Computed values

LAK on r²SCAN geometries predicts that a Zn atom (with a share of the trapped electrons; neighbours O at 1.96, 2.00 and 2.18 Å; nearest metal Zn at 2.55 Å; 4.4 Å from the defect) at an O vacancy holding one H (charge -1; as H on metal; the missing O was bonded to 1 In, 2 Ga and 1 Zn; nearest metals Ga at 1.8 Å, Ga at 2.1 Å, In at 2.3 Å, Zn at 2.4 Å and In at 3.7 Å) in amorphous InGaZnO4 (remark: such values missed their lab check; a learned potential made the glass; metals trap two of the electrons, and in HSE06 such forms are almost never as stable as charge +1) has a QCC C_Q for Zn-67 of -19.5 MHz and an asymmetry parameter η of the electric field gradient tensor of 0.65.
LAK on r²SCAN geometries gives a Zn atom (bonded to 5 O at 1.94 to 2.25 Å) in amorphous indium gallium zinc oxide with an atomic ratio of In:Ga:Zn = 1:3:2 (defect-free, quenched sample 1) (remark: such values missed their lab check; a learned potential made the glass) a QCC C_Q for Zn-67 of -21.0 MHz.
DFT-r2SCAN gives a Zn atom (bonded to 4 O; 3.23 Å from the defect) at interstitial H (charge +1; as a hydroxyl; nearest metals In at 2.5 Å, In at 2.6 Å, In at 2.9 Å, In at 3.2 Å and Zn at 3.2 Å) in amorphous In-Zn oxide (In:Zn = 1:1) (remark: such values missed their lab check; a learned potential made the glass; includes a lasting rearrangement of the glass) a QCC C_Q for Zn-67 of -14.7 MHz and an asymmetry parameter η of the electric field gradient tensor of 0.69.
LAK on r²SCAN geometries gives a Zn atom (with a share of the trapped electrons; neighbours O at 1.97, 1.98 and 2.00 Å; nearest metal In at 2.80 Å; 4.17 Å from the defect) at interstitial H (charge -1; as a hydroxyl; nearest metals Zn at 2.4 Å, Zn at 2.4 Å, Zn at 2.6 Å, Zn at 2.8 Å and Zn at 2.9 Å) in amorphous In-Zn-O with In:Zn = 1:5 (remark: such values missed their lab check; a learned potential made the glass; it may ionize in a larger cell; metals trap two of the electrons, and in HSE06 such forms are almost never as stable as charge +1; includes a lasting rearrangement of the glass) a QCC C_Q for Zn-67 of 16.3 MHz and an asymmetry parameter η of the electric field gradient tensor of 0.63.
LAK on r²SCAN geometries predicts that a Zn atom (bonded to 4 O; 2.83 Å from the defect) at interstitial H (charge +1; as a hydroxyl; nearest metals Zn at 2.2 Å, Ga at 2.5 Å, Ga at 2.8 Å, Zn at 2.8 Å and In at 3.0 Å) in amorphous indium gallium zinc oxide with an atomic ratio of In:Ga:Zn = 3:1:2 (remark: such values missed their lab check; a learned potential made the glass) has a QCC C_Q for Zn-67 of 16.3 MHz.
HSE06 on r²SCAN geometries predicts that a Zn atom (bonded to 5 O; 3.29 Å from the defect) at an O vacancy holding one H (charge +1; as H on metal; the missing O was bonded to 1 Ga and 3 Zn; nearest metals Zn at 1.8 Å, Zn at 1.9 Å, Zn at 2.3 Å, Ga at 2.8 Å and Zn at 3.3 Å) in amorphous indium gallium zinc oxide with an atomic ratio of In:Ga:Zn = 1:3:6 (remark: such values missed their lab check; a learned potential made the glass) has a QCC C_Q for Zn-67 of 14.1 MHz.
LAK on r²SCAN geometries gives a Zn atom (bonded to 4 O; to 5 O without the defect; 2.10 Å from the defect) at an O vacancy holding two H (charge +2; as one H on metal and a hydroxyl; the missing O was bonded to 3 In and 1 Zn; nearest metals In at 2.0 Å, Zn at 2.1 Å, In at 2.3 Å, In at 2.7 Å and Ga at 3.1 Å) in amorphous indium gallium zinc oxide with an atomic ratio of In:Ga:Zn = 4:2:3 (remark: such values missed their lab check; a learned potential made the glass) a QCC C_Q for Zn-67 of -28.9 MHz.
HSE06 on r²SCAN geometries gives a Zn atom (bonded to 4 O; 3.55 Å from the defect) at an O vacancy holding one H (charge +1; as H on metal; the missing O was bonded to 4 Zn; nearest metals Zn at 2.0 Å, Zn at 2.0 Å, Zn at 2.0 Å, Zn at 3.0 Å and Zn at 3.4 Å) in amorphous In-Ga-Zn oxide (In:Ga:Zn = 1:1:4) (remark: such values missed their lab check; a learned potential made the glass) a QCC C_Q for Zn-67 of 24.4 MHz.
r²SCAN with semicore states predicts that a Zn atom (bonded to 5 O at 1.98 to 2.25 Å) in amorphous indium gallium zinc oxide with an atomic ratio of In:Ga:Zn = 5:1:6 (defect-free, quenched sample 1) (remark: such values missed their lab check; a learned potential made the glass; the sign means little, as η is near 1) has a QCC C_Q for Zn-67 of 13.7 MHz.
LAK on r²SCAN geometries predicts that a Zn atom (bonded to 4 O; 2.24 Å from the defect) at an O vacancy (charge 0; the missing O was bonded to 1 In and 3 Zn; nearest metals Zn at 1.7 Å, In at 1.9 Å, Zn at 1.9 Å, Zn at 2.2 Å and Zn at 3.0 Å) in amorphous In-Zn-O with In:Zn = 1:3 (remark: such values missed their lab check; a learned potential made the glass; it may ionize in a larger cell) has a QCC C_Q for Zn-67 of 21.0 MHz.
r²SCAN with semicore states gives a Zn atom (bonded to 4 O at 1.88 to 2.03 Å) in amorphous In-Zn oxide (In:Zn = 1:2) (defect-free, quenched sample 2) (remark: such values missed their lab check; a learned potential made the glass; the sign means little, as η is near 1) a QCC C_Q for Zn-67 of -23.4 MHz.
LAK on r²SCAN geometries predicts that a Zn atom (neighbours O at 2.02, 2.04, 2.04 and 2.13 Å; H at 1.67 Å; nearest metal Zn at 2.82 Å; 1.66 Å from the defect) at interstitial H (charge -1; as H on metal; nearest metals Zn at 1.7 Å, In at 1.9 Å, Zn at 2.3 Å, Zn at 2.9 Å and Ga at 3.1 Å) in amorphous In-Ga-Zn oxide (In:Ga:Zn = 1:1:2) (remark: such values missed their lab check; a learned potential made the glass; usually not the lowest form at this charge; includes a lasting rearrangement of the glass) has a QCC C_Q for Zn-67 of 27.8 MHz and an asymmetry parameter η of the electric field gradient tensor of 0.14.
DFT-r2SCAN gives a Zn atom (bonded to 4 O; 3.98 Å from the defect) at an O vacancy holding one H (charge +1; as H on metal; the missing O was bonded to 4 Zn; nearest metals Zn at 1.7 Å, Zn at 2.1 Å, Zn at 2.7 Å, Zn at 2.7 Å and Ga at 3.2 Å) in amorphous Ga-Zn-O with Ga:Zn = 1:5 (remark: such values missed their lab check; a learned potential made the glass) a QCC C_Q for Zn-67 of 31.4 MHz and an asymmetry parameter η of the electric field gradient tensor of 0.11.
DFT-r2SCAN predicts that a Zn atom (bonded to 4 O; 3.71 Å from the defect) at an O vacancy holding one H (charge +1; as H on metal; the missing O was bonded to 2 Ga and 1 Zn; nearest metals Zn at 1.9 Å, Ga at 2.1 Å, Ga at 2.2 Å, Ga at 3.2 Å and Zn at 3.2 Å) in amorphous Ga-Zn-O with Ga:Zn = 1:1 (remark: such values missed their lab check; a learned potential made the glass) has a QCC C_Q for Zn-67 of 21.2 MHz and an asymmetry parameter η of the electric field gradient tensor of 0.80.
LAK on r²SCAN geometries predicts that a Zn atom (bonded to 4 O; to 5 O without the defect; 2.71 Å from the defect) at interstitial H (charge -1; as a hydroxyl; nearest metals Ga at 2.4 Å, In at 2.4 Å, Zn at 2.5 Å, Zn at 2.7 Å and In at 3.1 Å) in amorphous indium gallium zinc oxide with an atomic ratio of In:Ga:Zn = 2:2:1 (remark: such values missed their lab check; a learned potential made the glass; metals trap two of the electrons, and in HSE06 such forms are almost never as stable as charge +1; includes a lasting rearrangement of the glass) has a QCC C_Q for Zn-67 of 17.3 MHz.